[r2SCAN+rVV10] short-circuited RuAl(110)/Hf₀.₅Zr₀.₅O₂(001)/RuAl(110) capacitor with a ferroelectric Pca2_1 film, 8 cation planes thick, ordered alloy, CsCl-type RuAl strained to fit the film, abrupt single-domain model, polarization counted from cubic fluorite, with 1 O added for each outermost cation at its top interface, polarized away from the top interface, at the interface that the polarization points away from (remark: not checked against measurements; an electrode reconstructed): 2D density of O(film)···Al(electrode) close contacts = 21.5 per nm², minimum distance between O in the film and Al in the electrode = 1.75 Å, average O(film)–Al(electrode) contact distance = 1.90 Å, 2D density of O(film)···Ru(electrode) close contacts = 20.2 per nm², minimum distance between O in the film and Ru in the electrode = 2.03 Å, average O(film)–Ru(electrode) contact distance = 2.18 Å